{"compound": "Ni4Pt4Co5", "space_group": "I4/m, #87", "system": "(101) slab, 10.2 Å slab", "method": "EAM (force field)", "surface energy [J/m²]": 2.60}
{"compound": "In2Sc3Se6", "space_group": "C2/m, #12", "system": "(010) slab, 17.3 Å slab", "method": "HSEsol", "remark": "doubtful: it includes the strain energy of another functional's geometry", "surface energy [J/m²]": 0.81}
{"compound": "nickel(II) oxide (NiO)", "space_group": "P42/mmc, #131", "method": "rev-vdW-DF2", "density of states within about 0.4 eV of the Fermi level [states/eV per atom]": 0.470}
{"compound": "Sr2SiS4", "space_group": "Ama2, #40", "system": "neutral V(S) defect (5-fold site), supercell size: 28 atoms, reference: pure elements", "method": "PET-MAD-S 1.6 (machine-learned potential)", "formation energy [eV]": 3.73}
{"compound": "Ru2SrGeP", "space_group": "I4mm, #107", "system": "neutral O(i) defect, supercell size: 25 atoms, reference: pure elements", "method": "r2SCAN+rVV10", "formation energy [eV]": -2.89}
{"compound": "SrMg3ZnO5", "space_group": "Cm", "method": "MACE-MPA-0 (machine-learned potential)", "formation energy [eV per atom]": -2.46}
{"compound": "PtU", "space_group": "Cmcm, #63", "system": "(001) slab, 7.9 Å slab", "method": "DFT-LDA", "density of states within about 0.2 eV of the Fermi level [states/eV per atom]": 2.643, "spin polarisation near the Fermi level [%]": 44.07, "largest spin moment on one atom [μB]": 1.496}
{"compound": "BaMoSbO6", "space_group": "P312", "system": "neutral Sb interstitial, 27-atom cell, from the pure elements", "method": "DFT (PBEsol)", "remark": "doubtful: the cell isn't fully relaxed", "formation energy [eV]": 3.51}
{"compound": "TaW2Mo3", "space_group": "P4/mmm", "system": "Sn substituting for Ta, 1 in 4", "method": "DFT (PBEsol)", "substitution energy [eV]": 1.10}
{"compound": "ordered In0.6Ga0.4P0.8Sb0.2", "space_group": "R3m, #160", "system": "(11-20) slab, 8.2 Å slab", "method": "DFT (PBEsol)", "surface energy [J/m²]": 0.50}
{"compound": "Nb8Rh", "space_group": "I4/mmm", "method": "HSE06 hybrid DFT", "density of states within about 0.2 eV of the Fermi level [states/eV per atom]": 0.725}
{"compound": "γ-dipotassium carbonate", "system": "neutral V(C) defect, supercell size: 24 atoms, reference: pure elements", "method": "vdW-DF-cx", "remark": "doubtful: it includes the strain energy of another functional's geometry", "formation energy [eV]": 6.47}
{"compound": "manganese gallate (MnGa2O4)", "space_group": "C2/m, #12", "system": "(110) slab, 8.6 Å slab", "method": "PET-OMat-S (machine-learned potential)", "remark": "not the ground state", "surface energy [J/m²]": 0.78}
{"compound": "In8Te3Se3S2", "system": "sheet", "method": "HISS+SOC", "calculated band gap [eV]": 2.34}
{"compound": "YRu2GeSi", "space_group": "I4mm", "system": "(100) surface, 4.2 Å film", "method": "r2SCAN+rVV10", "density of states within about 0.2 eV of the Fermi level [states/eV per atom]": 0.836}
{"compound": "Pt6RhRu", "space_group": "P4/mmm, #123", "method": "TM", "density of states within about 0.4 eV of the Fermi level [states/eV per atom]": 1.483}
{"compound": "SnPt3", "space_group": "P63/mmc, #194", "system": "(0001) slab, 9.2 Å slab", "method": "DFT (PBEsol)", "surface energy [J/m²]": 1.31}
{"compound": "TiAl3-type InPd3", "system": "Co(Pd) defect (site 1 of 2), substituted fraction x = 1/24", "method": "MACE-MPA-0 (machine-learned potential)", "substitution energy [eV]": 0.98}
{"compound": "Cd2MgSTe2", "space_group": "Imm2, #44", "method": "r2SCAN+D4+SOC", "calculated smallest direct gap [eV]": 1.434}
{"compound": "CuRhZrSi2", "space_group": "I-4m2, #119", "system": "(100) slab, 7.5 Å slab", "method": "r2SCAN+SOC", "density of states within about 0.2 eV of the Fermi level [states/eV per atom]": 0.652}
{"compound": "TaWS4", "space_group": "Pmmn", "system": "sheet, 2 layers", "method": "HSE06+D3(BJ)", "density of states within about 0.2 eV of the Fermi level [states/eV per atom]": 0.268}
{"compound": "Mg6Ba6As5PH6", "space_group": "P31m, #157", "method": "PET-MAD-S 1.6 (machine-learned potential)", "bulk modulus [GPa]": 39}
{"compound": "AlPtHf", "space_group": "P-62m, #189", "system": "(10-10) slab, 18.4 Å slab", "method": "r2SCAN+SOC", "surface energy [J/m²]": 2.28}
{"compound": "Mn3V2Ta", "space_group": "P4/mmm, #123", "system": "neutral vanadium-on-Mn antisite defect (next to 6 Mn and 8 V), supercell of 24 atoms", "method": "r2SCAN meta-GGA", "density of states within about 0.4 eV of the Fermi level [states/eV per atom]": 0.500}
{"compound": "Fe2Ge", "space_group": "I4/mmm, #139", "system": "(100) slab, 7.6 Å slab", "method": "r2SCAN meta-GGA", "surface energy [J/m²]": 1.67}
{"compound": "ordered HfSSe0.5Te0.5", "space_group": "Pm, #6", "method": "r2SCAN+D3(BJ)", "volume [Å³ per atom]": 25.2}
{"compound": "TaNbRu", "space_group": "Fmm2", "method": "DFT-LDA", "energy of mixing from Ta2Ru and Nb2Ru in the I4/mmm structure [meV/atom]": -2.109}
{"compound": "Nb2TaHf4C7", "space_group": "Cm, #8", "method": "SCAN", "remark": "doubtful: it includes the strain energy of another functional's geometry", "energy of mixing from Hf4Nb3C7 and Hf4Ta3C7 in the C2/m structure [meV/atom]": -0.948}
{"compound": "Sn4ZrHf2Au4", "space_group": "I-42m, #121", "system": "neutral V(Sn) defect (site 2 of 2), supercell size: 33 atoms, reference: pure elements", "method": "r2SCAN meta-GGA", "formation energy [eV]": 3.33}
{"compound": "tetra-auricupride (CuAu)", "system": "W(Au) defect, substituted fraction x = 1/16", "method": "HSE06 hybrid DFT", "density of states within about 0.4 eV of the Fermi level [states/eV per atom]": 0.284}
{"compound": "Rb2NaInF6", "space_group": "Fm-3m", "system": "neutral Rb interstitial, 30-atom cell", "method": "r2SCAN meta-GGA", "largest shift of a host atom [Å]": 0.781}
{"compound": "GaSeTe", "space_group": "P1, #1", "method": "r2SCAN meta-GGA", "electron effective mass [electron masses]": 0.36}